Computed values

Within r2SCAN+rVV10, a-Si34.3Zr5.6O20.4N39.6 (remark: a learned potential made the glass) is found to have a Cahill–Pohl κ_min at room temperature of 1.4 W m⁻¹ K⁻¹, a Cahill–Pohl κ_min in the high-temperature limit of 1.9 W m⁻¹ K⁻¹, a longitudinal sound velocity vl of 8.37 km/s and a shear sound velocity of 4.70 km/s. Within r2SCAN+rVV10, a-Al30Y10O60 (remark: a learned potential made the glass) is found to have a Cahill–Pohl κ_min at room temperature of 1.3 W m⁻¹ K⁻¹, a Cahill–Pohl κ_min in the high-temperature limit of 1.6 W m⁻¹ K⁻¹, a longitudinal sound velocity vl of 6.83 km/s and a shear sound velocity of 3.71 km/s. Within r2SCAN+rVV10, amorphous As26Se74 (remark: a learned potential made the glass; its conductivities tend to be high) is found to have a Cahill–Pohl κ_min at room temperature of 0.24 W m⁻¹ K⁻¹, a Cahill–Pohl κ_min in the high-temperature limit of 0.25 W m⁻¹ K⁻¹, a longitudinal sound velocity vl of 2.06 km/s and a shear sound velocity of 1.08 km/s. a-Si28.3Ge5O66.7 was studied in r2SCAN+rVV10 (remark: a learned potential made the glass; the cells have voids), where its Cahill–Pohl κ_min at room temperature equals 0.97 W m⁻¹ K⁻¹, its Cahill–Pohl κ_min in the high-temperature limit equals 1.1 W m⁻¹ K⁻¹, its longitudinal sound velocity vl equals 5.40 km/s and its shear sound velocity equals 3.24 km/s. a-Zr26.3Hf7O66.7 was studied in r2SCAN+rVV10 (remark: a learned potential made the glass), where its Cahill–Pohl κ_min at room temperature equals 1.0 W m⁻¹ K⁻¹, its Cahill–Pohl κ_min in the high-temperature limit equals 1.2 W m⁻¹ K⁻¹, its longitudinal sound velocity vl equals 5.61 km/s and its shear sound velocity equals 2.89 km/s. Within r2SCAN+rVV10, amorphous As47Ge9Te44 (remark: a learned potential made the glass; its conductivities tend to be high) is found to have a Cahill–Pohl κ_min at room temperature of 0.27 W m⁻¹ K⁻¹, a Cahill–Pohl κ_min in the high-temperature limit of 0.27 W m⁻¹ K⁻¹, a longitudinal sound velocity vl of 2.35 km/s and a shear sound velocity of 1.26 km/s. a-SiC0.37 (2.199 g/cm3) was studied in r2SCAN+rVV10 (remark: a learned potential made the glass), where its Cahill–Pohl κ_min at room temperature equals 1.1 W m⁻¹ K⁻¹, its Cahill–Pohl κ_min in the high-temperature limit equals 1.4 W m⁻¹ K⁻¹, its longitudinal sound velocity vl equals 7.66 km/s and its shear sound velocity equals 4.81 km/s. Within r2SCAN+rVV10, amorphous La74Al20Zr6 oxide (remark: a learned potential made the glass) is found to have a Cahill–Pohl κ_min at room temperature of 0.77 W m⁻¹ K⁻¹, a Cahill–Pohl κ_min in the high-temperature limit of 0.84 W m⁻¹ K⁻¹, a longitudinal sound velocity vl of 4.72 km/s and a shear sound velocity of 2.33 km/s. Within r2SCAN+rVV10, a-La23Hf14.1O62.8 (remark: a learned potential made the glass) is found to have a Cahill–Pohl κ_min at room temperature of 0.74 W m⁻¹ K⁻¹, a Cahill–Pohl κ_min in the high-temperature limit of 0.80 W m⁻¹ K⁻¹, a longitudinal sound velocity vl of 4.43 km/s and a shear sound velocity of 2.22 km/s. Within r2SCAN+rVV10, a-SiB:H (53 at.% Si, 34 at.% B and 13 at.% H, 2.191 g/cm3) (remark: a learned potential made the glass) is found to have a Cahill–Pohl κ_min at room temperature of 1.3 W m⁻¹ K⁻¹, a Cahill–Pohl κ_min in the high-temperature limit of 1.7 W m⁻¹ K⁻¹, a longitudinal sound velocity vl of 8.18 km/s and a shear sound velocity of 4.79 km/s. Within r2SCAN+rVV10, a-Sn24.2W4.8In3.2O67.7 (remark: a learned potential made the glass) is found to have a Cahill–Pohl κ_min at room temperature of 0.92 W m⁻¹ K⁻¹, a Cahill–Pohl κ_min in the high-temperature limit of 1.0 W m⁻¹ K⁻¹, a longitudinal sound velocity vl of 4.82 km/s and a shear sound velocity of 2.60 km/s. Within r2SCAN+rVV10, a-Si30.1Zn4.9O65 (remark: a learned potential made the glass) is found to have a Cahill–Pohl κ_min at room temperature of 0.99 W m⁻¹ K⁻¹, a Cahill–Pohl κ_min in the high-temperature limit of 1.1 W m⁻¹ K⁻¹, a longitudinal sound velocity vl of 5.45 km/s and a shear sound velocity of 3.30 km/s. Within r2SCAN+rVV10, a-Hf28.8Ba6.8O64.4 (remark: a learned potential made the glass) is found to have a Cahill–Pohl κ_min at room temperature of 0.78 W m⁻¹ K⁻¹, a Cahill–Pohl κ_min in the high-temperature limit of 0.84 W m⁻¹ K⁻¹, a longitudinal sound velocity vl of 4.33 km/s and a shear sound velocity of 2.25 km/s. a-Hf17.5Sc8.4Al6.9La3.6O63.5 was studied in r2SCAN+rVV10 (remark: a learned potential made the glass), where its Cahill–Pohl κ_min at room temperature equals 0.95 W m⁻¹ K⁻¹, its Cahill–Pohl κ_min in the high-temperature limit equals 1.1 W m⁻¹ K⁻¹, its longitudinal sound velocity vl equals 5.09 km/s and its shear sound velocity equals 2.63 km/s. Within r2SCAN+rVV10, amorphous Ge40S60 (remark: a learned potential made the glass; its conductivities tend to be high) is found to have a Cahill–Pohl κ_min at room temperature of 0.42 W m⁻¹ K⁻¹, a Cahill–Pohl κ_min in the high-temperature limit of 0.43 W m⁻¹ K⁻¹, a longitudinal sound velocity vl of 3.18 km/s and a shear sound velocity of 1.78 km/s. a-C:H (58 at.% C and 42 at.% H, 1.944 g/cm3) was studied in r2SCAN+rVV10 (remark: a learned potential made the glass; the glass is under strong stress), where its Cahill–Pohl κ_min at room temperature equals 1.9 W m⁻¹ K⁻¹, its Cahill–Pohl κ_min in the high-temperature limit equals 3.3 W m⁻¹ K⁻¹, its longitudinal sound velocity vl equals 10.0 km/s and its shear sound velocity equals 5.25 km/s.